Calculated properties

Formula; Space group; Case; Functional; Remark; Enthalpy of formation [eV/atom]
SnSi7C5Ge3; Pm, #6; -; LAK; doubtful: it includes the strain energy of another functional's geometry; 0.58
AlTaCl8; P2, #3; -; DFT-LDA; -; -1.57
In2GeSiO7; Cm, #8; -; GGA-PBE; -; -1.92
Ta4Ti2C3N3; P-62m, #189; -; GGA-PBE; doubtful: it includes the strain energy of another functional's geometry; -0.83
SnSi11; R3; -; DFT-LDA; -; 0.05
A15 vanadium-gallium; -; -; SevenNet-0 (machine-learned potential); -; -0.18
YInO3; R3c; -; GGA-PBEsol; -; -2.60
GeBi2Se2Te2; -; two-dimensional (2D) nanosheet; r²SCAN; doubtful: it includes the strain energy of another functional's geometry; -0.24